r2SCANh run on NaCuU2V2O12 in P2_1 finished: calculated direct gap Eg^dir = 2.28 eV, ρ = 4.69 g/cc